First-principles data

crystal, symmetry, system, functional, Bader charge on Mo for defect charge state q = 0 [e], Bader charge on Mo for defect charge state q = -1 [e], Bader charge on Mo for defect charge state q = -2 [e]
rhombohedral LAO, R-3c, Mo_{i}, DFT (r2SCAN), 0.72, 0.52, 0.13